Simulation summary

We ran r2SCAN+U on Li3Mn4PaO12 (space group Im-3) and found that its minimum Mn–O interatomic distance is 1.89 Å, its minimum Li–O interatomic distance is 2.02 Å and its minimum Pa–O interatomic distance is 2.45 Å. We ran r2SCAN on RuAsO4 (space group I41md) and found that its minimum As–O interatomic distance is 1.85 Å and its minimum Ru–O interatomic distance is 1.96 Å. When lanthanum tungsten nitride (LaWN3) (space group Amm2, no. 38) is calculated with r2SCAN, the minimum W–N interatomic distance is 1.80 Å and the minimum La–N interatomic distance is 2.47 Å. We ran r2SCAN on Co2TiGa (space group P4/mmm) and found that its minimum Co–Ga interatomic distance is 2.52 Å and its minimum Co–Ti interatomic distance is 2.52 Å. We ran r2SCAN on ordered In0.5Ga0.5 (space group Pmmm, no. 47) and found that its minimum In–Ga interatomic distance is 3.11 Å. When C11H19Cl4N3O2Sn (space group P-1, no. 2) is calculated with r2SCAN+rVV10, the minimum N–H interatomic distance is 1.04 Å, the minimum H–C interatomic distance is 1.08 Å, the minimum C–O interatomic distance is 1.22 Å, the minimum N–C interatomic distance is 1.33 Å, the minimum Sn–O interatomic distance is 2.11 Å and the minimum Sn–Cl interatomic distance is 2.39 Å. We ran r2SCAN+rVV10 on Ba2MgGa2As4 (space group C2/m, no. 12) and found that its minimum Ga–As interatomic distance is 2.40 Å, its minimum Mg–As interatomic distance is 2.76 Å and its minimum Ba–As interatomic distance is 3.34 Å. When Ba2HgCrO6 (space group P-1) is calculated with r2SCAN, the minimum Cr–O interatomic distance is 1.64 Å, the minimum Hg–O interatomic distance is 1.97 Å and the minimum Ba–O interatomic distance is 2.54 Å. When NaBi2PaS6 (space group R3, no. 146) is calculated with r2SCAN+rVV10, the minimum Pa–S interatomic distance is 2.64 Å, the minimum Na–S interatomic distance is 2.77 Å and the minimum Bi–S interatomic distance is 2.78 Å. We ran r2SCAN on Sr2PdPtN2 (space group Pmmm, no. 47) and found that its minimum Pt–N interatomic distance is 1.90 Å, its minimum Pd–N interatomic distance is 1.95 Å and its minimum Sr–N interatomic distance is 2.66 Å. When VRhAs (space group Pnma) is calculated with r2SCAN, the minimum Rh–As interatomic distance is 2.39 Å and the minimum V–As interatomic distance is 2.59 Å. We ran r2SCAN+rVV10 on CuMnInSe3 (space group Cm, no. 8) and found that its minimum Cu–Se interatomic distance is 2.39 Å, its minimum Mn–Se interatomic distance is 2.50 Å and its minimum In–Se interatomic distance is 2.57 Å. We ran r2SCAN on PdPtZnIn (space group F-43m) and found that its minimum Pd–Zn interatomic distance is 2.74 Å, its minimum Pt–In interatomic distance is 2.74 Å and its minimum Pt–Zn interatomic distance is 2.74 Å. We ran r2SCAN on Mg2ZrRh3 (space group P4/mmm, no. 123) and found that its minimum Mg–Rh interatomic distance is 2.69 Å and its minimum Zr–Rh interatomic distance is 2.75 Å. We ran r2SCAN on K2EuP4O12 (space group I-4, no. 82) and found that its minimum P–O interatomic distance is 1.48 Å, its minimum Eu–O interatomic distance is 2.50 Å and its minimum K–O interatomic distance is 2.78 Å. We ran r2SCAN+rVV10 on Ba8IrO2 (space group C2/m) and found that its minimum Ba–O interatomic distance is 2.40 Å and its minimum Ba–Ir interatomic distance is 2.99 Å.